DFT results

Within dielectric-dependent r2SCAN hybrid on r2SCAN geometries, interstitial Cl at the perfect 60° dislocation in Si (Fd-3m) (Burgers vector 1/2⟨110⟩, line along ⟨110⟩, glide plane (111), core structure: glide set, with a 5/7 ring and its core atoms paired along the line, one defect per 15.4 Å of line) (remark: the same calculation in r2SCAN missed its lab check) is found to have a binding energy to the dislocation in charge state +1 (positive = attractive) of 2.52 eV.

Ga_Si at the C-core 90° Shockley partial in the basal plane of silicon carbide (SiC) (P6₃mc, #186) (4H polytype, Burgers vector 1/3⟨1-100⟩, line along ⟨11-20⟩, glide plane (0001), core structure: glide set, with the single-period reconstruction, one defect per 12.3 Å of line) was studied in dielectric-dependent r2SCAN hybrid on r2SCAN geometries (remark: the same calculation in r2SCAN missed its lab check in Si), where its binding energy to the dislocation in charge state -1 (positive = attractive) equals 0.51 eV.

Mn dopant on the Ge lattice site at the Shockley partial with 30° between its line and Burgers vector in germanium (Ge) (Fd3̄m, #227) (Burgers vector 1/6⟨112⟩, line along ⟨110⟩, glide plane (111), core structure: glide set, with its core atoms paired along the line, one defect per 16.1 Å of line) was studied in dielectric-dependent r2SCAN hybrid on r2SCAN geometries (remark: the same calculation in r2SCAN missed its lab check in Si; an electronic state is unsure), where its binding energy to the dislocation (positive = attractive) for a mid-gap Fermi level, charge state -1 at the core and -2 in the bulk equals 1.01 eV.

The In vacancy at the P core of the 30° Shockley partial in InP (F-43m) (Burgers vector 1/6⟨112⟩, line along ⟨110⟩, glide plane (111), core structure: glide set, with its core atoms paired along the line, one defect per 16.7 Å of line) was studied in DFT-r2SCAN (remark: this method missed its lab check in Si; a neighbour fills the vacancy at the core or in the bulk), where its binding energy to the dislocation in charge state 0 (positive = attractive) equals 1.20 eV.

Ge on Ga's site at the As core of the 90° Shockley partial in GaAs (F-43m) (Burgers vector 1/6⟨112⟩, line along ⟨110⟩, glide plane (111), core structure: glide set, with the double-period reconstruction, one defect per 16.0 Å of line) was studied in HSE06 on r2SCAN geometries (remark: the same calculation in r2SCAN missed its lab check in Si; includes the potential of a charged line, which depends on the cell), where its binding energy to the dislocation (positive = attractive) for a mid-gap Fermi level, charge state -1 at the core and +1 in the bulk equals 0.02 eV and its binding energy to the dislocation in charge state +1 (positive = attractive) equals -0.04 eV.

Al on Cd's site at the Te core of the Frank partial of interstitial type in cadmium telluride (CdTe) (F4̄3m, #216) (b = 1/3⟨111⟩, line direction ⟨110⟩, stacking fault on (111), lowest-energy core structure found, one defect per 18.5 Å of dislocation line) was studied in dielectric-dependent r2SCAN hybrid on r2SCAN geometries (remark: the same calculation in r2SCAN missed its lab check in Si; includes the potential of a charged line, which depends on the cell), where its binding energy to the dislocation in charge state +1 (positive = attractive) equals 0.41 eV.

Gold solute on a cobalt site at an edge ⟨a⟩ dislocation on the basal plane of cobalt (Co) (P6₃/mmc, #194) (b = 1/3⟨11-20⟩, ξ ∥ ⟨1-100⟩, gliding on (0001), periodic images of the defect 8.7 Å apart along the line) was studied in r2SCAN on RPBE geometries (remark: this method missed its lab check in other metals; this method wrongly puts fcc cobalt below hcp), where its dislocation binding energy Eb (Eb > 0 means attraction) equals 0.26 eV.

Within dielectric-dependent r2SCAN hybrid on r2SCAN geometries, As on Ga's site at the Ga core of the 30° Shockley partial in GaP (F-43m) (Burgers vector 1/6⟨112⟩, line along ⟨110⟩, glide plane (111), core structure: glide set, with its core atoms paired along the line, one defect per 15.4 Å of line) (remark: the same calculation in r2SCAN missed its lab check in Si; includes the potential of a charged line, which depends on the cell) is found to have a binding energy to the dislocation (positive = attractive) for a mid-gap Fermi level, charge state +2 at the core and +1 in the bulk of 1.56 eV.

Cu_i at the Al-terminated core of the 90° Shockley partial in aluminum arsenide (AlAs) (F4̄3m, #216) (Burgers vector 1/6⟨112⟩, line along ⟨110⟩, glide plane (111), core structure: glide set, with the double-period reconstruction, one defect per 16.1 Å of line) was studied in dielectric-dependent r2SCAN hybrid on r2SCAN geometries (remark: the same calculation in r2SCAN missed its lab check in Si; includes the potential of a charged line, which depends on the cell), where its binding energy to the dislocation in charge state +1 (positive = attractive) equals 1.02 eV.

Within r2SCAN on PBEsol geometries, He_i at the pure edge dislocation, b = (1/2)⟨111⟩, in tantalum metal (Ta) (Im3̄m, #229) (1/2⟨111⟩(110) slip system, dislocation line along ⟨112⟩, one defect every 8.0 Å along the dislocation) (remark: this method missed its lab check) is found to have a dislocation binding energy Eb (Eb > 0 means attraction) of 0.62 eV.

Within DFT-r2SCAN, Cu_Zn at the S core of the 30° Shockley partial dislocation in zinc sulphide (ZnS) (F4̄3m, #216) (Burgers vector 1/6⟨112⟩, line along ⟨110⟩, glide plane (111), core structure: glide set, unreconstructed, one defect per 15.2 Å of line) (remark: this method missed its lab check in Si; only the best place tried, as it's hardly bound or is repelled; includes the potential of a charged line, which depends on the cell) is found to have a binding energy to the dislocation (positive = attractive) for a mid-gap Fermi level, charge state +1 at the core and -1 in the bulk of -0.50 eV.

Within DFT-PBEsol, Rh on Ag's site at the 1/2⟨110⟩ edge dislocation in Ag (Fm-3m) (Burgers vector 1/2⟨110⟩, line along ⟨112⟩, glide plane (111), one defect per 9.9 Å of line) (remark: the same calculation in r2SCAN missed its lab check) is found to have a dislocation binding energy Eb (Eb > 0 means attraction) of 0.06 eV.

Ge_Sb at the Ga core of the 30° Shockley partial dislocation in gallium antimonide (GaSb) (F4̄3m, #216) (Burgers vector 1/6⟨112⟩, line along ⟨110⟩, glide plane (111), core structure: glide set, with its core atoms paired along the line, one defect per 17.3 Å of line) was studied in HSE06 on r2SCAN geometries (remark: the same calculation in r2SCAN missed its lab check in Si; only the best place tried, as it's hardly bound or is repelled; includes the potential of a charged line, which depends on the cell; an electronic state is unsure), where its binding energy to the dislocation in charge state -1 (positive = attractive) equals -0.05 eV.

Titanium on the gallium site at the undissociated basal-plane screw dislocation in gallium(III) nitride (GaN) (P6₃mc, #186) (Burgers vector 1/3⟨11-20⟩, line along ⟨11-20⟩, core structure: shuffle set, in the middle of a six-membered ring, one defect per 12.7 Å of line) was studied in dielectric-dependent r2SCAN hybrid on r2SCAN geometries (remark: the same calculation in r2SCAN missed its lab check in Si), where its binding energy to the dislocation in charge state +1 (positive = attractive) equals 0.58 eV.

Substitutional Ti (Nb site) at the 1/2⟨111⟩ dislocation of edge character in niobium metal (Nb) (Im3̄m, #229) (1/2⟨111⟩(110) slip system, dislocation line along ⟨112⟩, one defect every 8.0 Å along the dislocation) was studied in DFT-PBEsol (remark: the same calculation in r2SCAN missed its lab check in other metals), where its dislocation binding energy Eb (Eb > 0 means attraction) equals 0.30 eV.

Within HSE06 on r2SCAN geometries, silicon replacing carbon at the Frank partial dislocation bordering an inserted extra plane in carbon (C) (Fd3̄m, #227) (Burgers vector 1/3⟨111⟩, line along ⟨110⟩, fault plane (111), core structure: 5/7 ring, with every atom fourfold, one defect per 10.1 Å of line) (remark: the same calculation in r2SCAN missed its lab check in Si) is found to have a binding energy to the dislocation in charge state 0 (positive = attractive) of 3.41 eV.

Substitutional Hf (Au site) at the 1/2⟨110⟩ dislocation of edge character in gold (Au) (Fm3̄m, #225) (1/2⟨110⟩(111) slip system, dislocation line along ⟨112⟩, one defect every 10.0 Å along the dislocation) was studied in DFT-PBEsol (remark: the same calculation in r2SCAN missed its lab check in other metals), where its dislocation binding energy Eb (Eb > 0 means attraction) equals 0.04 eV.

Within RPBE on PBEsol geometries, In_W at a ⟨100⟩-type edge dislocation in tungsten (W) (Im3̄m, #229) (Burgers vector b = ⟨100⟩, ξ = ⟨011⟩, glide on (011), linear defect density of 1 per 8.9 Å) (remark: the same calculation in r2SCAN missed its lab check) is found to have a dislocation binding energy Eb (Eb > 0 means attraction) of 1.68 eV.

H interstitial at the a+c mixed threading dislocation core in aluminum nitride (AlN) (P6₃mc, #186) (Burgers vector b = 1/3⟨11-23⟩, ξ ∥ [0001], glide plane (11̄00), most stable core structure found, defect spacing of 10.0 Å along the dislocation line) was studied in DFT-r2SCAN (remark: this method missed its lab check in Si; may not be converged with the cell's size), where its binding energy to the dislocation in charge state +1 (positive = attractive) equals 2.26 eV, its binding energy to the dislocation in charge state 0 (positive = attractive) equals 2.89 eV and its binding energy to the dislocation in charge state -1 (positive = attractive) equals 2.14 eV.

Substitutional Ga on the Al site at the Al-core 30° Shockley partial in aluminum antimonide (AlSb) (F4̄3m, #216) (Burgers vector 1/6⟨112⟩, line along ⟨110⟩, glide plane (111), core structure: glide set, with its core atoms paired along the line, one defect per 17.5 Å of line) was studied in dielectric-dependent r2SCAN hybrid on r2SCAN geometries (remark: the same calculation in r2SCAN missed its lab check in Si), where its binding energy to the dislocation in charge state 0 (positive = attractive) equals 0.21 eV.

Substitutional N on the As site at the As-core 90° Shockley partial in boron arsenide (BAs) (F4̄3m, #216) (Burgers vector 1/6⟨112⟩, line along ⟨110⟩, glide plane (111), core structure: glide set, with the double-period reconstruction, one defect per 13.5 Å of line) was studied in HSE06 on r2SCAN geometries (remark: the same calculation in r2SCAN missed its lab check in Si; includes the potential of a charged line, which depends on the cell), where its Eb to the dislocation (Eb > 0 attractive), EF − E_VBM = 0.13 eV equals 1.21 eV and its Eb to the dislocation (Eb > 0 attractive), EF − E_VBM = 0.89 eV equals 2.73 eV.